Calculated properties

DFT (r2SCAN) gives CdNi2O3 (P-3m1) (start: r²SCAN) a band gap of the r2SCAN run from which G0W0 starts of 0.79 eV.
DFT (r2SCAN) gives CrLi2O4V (R-3m) a band gap of the r2SCAN run from which G0W0 starts of 0.59 eV.